Within DFT (r2SCAN), ML GeSe (structure type: SnS) (uniaxial strain ε = -2% (armchair), other in-plane axis fixed, optimized from a polar initial guess) (remark: not checked against measurements) is found to have a valence band edge referenced to the upper vacuum level of -4.988 eV and a CBM vs. vacuum (top surface) of -3.352 eV. a rhombohedral-stacked WS₂ bilayer in the AbA BcB configuration (4 GPa pressure applied perpendicular to the layers, first letter is the lowest site, anion sites in capitals) was studied in rev-vdW-DF2 with spin-orbit coupling (remark: not checked against measurements), where its valence-band maximum (VBM) at Γ vs. vacuum above the slab equals -5.352 eV, its proportion of the valence-band-edge state localised in layer 1 from the bottom equals 45 %, its proportion of the valence-band-edge state localised in layer 2 from the bottom equals 55 %, its E_CBM(0.53 Γ→K) − E_vac (top side) equals -4.329 eV, its layer-projected weight of the conduction band minimum (CBM) on layer 1 from the bottom equals 69 % and its layer-projected weight of the conduction band minimum (CBM) on layer 2 from the bottom equals 31 %.